formula; system; functional; remark; molecular E_ads, negative for exothermic adsorption [eV]
amorphous SiO2 with 4.1 OH per nm²; "TaCl5 adsorbed on a full inhibitor layer of (dimethylamino)trimethylsilane (bound by SiMe3(NMe2) + H* → SiC3H9* + C2H7N; 2.8 per nm²), less one molecule per cell,, 1.45 nm² cell"; rev-vdW-DF2//r2SCAN+rVV10; "not checked against measurements; one patch of a glass that a learned potential made; the slab has a lower form"; -0.63
a-Si3N4 with an areal density of 4.3 per nm² for NH2 and 4.3 per nm² for NH; "(1-ethyl-1,4-cyclohexadiene)(ethylbenzene)ruthenium adsorbed on a full inhibitor layer of acetic acid (bound by AcOH + NH2* → C2H3O2* + NH3; 4.3 per nm²), 1.16 nm² cell"; r2SCAN+rVV10; "not checked against measurements; crowded by its periodic images; one patch of a glass that a learned potential made; the slab has a lower form"; -0.97
clean W(110); "triethylaluminium adsorbed on a full inhibitor layer of aniline (bound by aniline → C6H6N* + ½ H2; 2.0 per nm²), 1.48 nm² cell"; r2SCAN+rVV10; "not checked against measurements; the inhibitors move aside, over an unknown barrier"; -2.08
clean Ru(0001); "methoxo(methyl)bis(methylcyclopentadienyl)hafnium adsorbed on a full inhibitor layer of aniline (bound by aniline → C6H6N* + ½ H2; 1.9 per nm²), less one molecule per cell,, 1.57 nm² cell"; rev-vdW-DF2//r2SCAN+rVV10; not checked against measurements; -1.39
a-Al2O3 (7.2 OH/nm²); "MoO2Cl2 adsorbed on a full inhibitor layer of CF3C2H4SH (bound by CF3C2H4SH + OH* → C3H4SF3* + H2O; 2.7 per nm²), 1.11 nm² cell"; HSE06-D3(BJ)//r2SCAN+rVV10; "not checked against measurements; one patch of a glass that a learned potential made; the slab has a lower form"; -1.49
bare TiN(100) surface; "bis(ethylbenzene)molybdenum adsorbed on a full inhibitor layer of bis(dimethylamino)dimethylsilane (bound by SiMe2(NMe2)2 → SiC4H12N* + C2H6N*; 1.1 per nm²), less one molecule per cell,, 1.78 nm² cell"; rev-vdW-DF2//r2SCAN+rVV10; "not checked against measurements; a structure isn't fully relaxed"; -0.65
a-HfO2 (6.7 OH/nm²); "HfI4 adsorbed on a full inhibitor layer of bis(dimethylamino)dimethylsilane (bound by SiMe2(NMe2)2 + H* → SiC4H12N* + C2H7N; 1.7 per nm²), 1.19 nm² cell"; optB88-vdW//r2SCAN+rVV10; "not checked against measurements; one patch of a glass that a learned potential made"; -0.78
clean Cu(111); diethyl disulfide adsorbed, 0.88 nm² cell; optB88-vdW//r2SCAN+rVV10; "not checked against measurements; crowded by its periodic images"; -1.20
clean Mo(110); "bis(acetylacetonato)dioxomolybdenum adsorbed on a full inhibitor layer of bis(dimethylamino)dimethylsilane (bound by SiMe2(NMe2)2 → SiC6H17N2* + ½ H2; 2.0 per nm²), 1.54 nm² cell"; r2SCAN+rVV10; "not checked against measurements; it binds more strongly between the inhibitors; the adsorbed precursor is ionized, so this holds only at about one per cell"; -1.22